{"compound": "diamond cubic silicon", "space_group": "Fd-3m, No. 227", "system": "Ti on a lattice site (TiSi), charge -1, spin 1/2, about D2d symmetry, nucleus: Ti with 4 Si at 2.50 Å, part of the defect and with the most spin", "method": "DD-PBE0 on HSE06 geometries", "remark": "sensitive to the k-mesh", "Voronoi atomic spin population ρ [electrons]": 0.636}
{"compound": "4H-silicon carbide", "system": "vacancy–Ge defect pair (VC–GeSi), 4H polytype, charge -1, spin 1/2, on the hexagonal site of C and the hexagonal site of Si, about C1 symmetry, nucleus: Si with 3 C at 1.89 to 2.00 Å and 1 Si at 2.56 Å, 3.07 Å from the atom with the most spin", "method": "PBEsol on HSE06 geometries", "Voronoi atomic spin population ρ [electrons]": 0.074}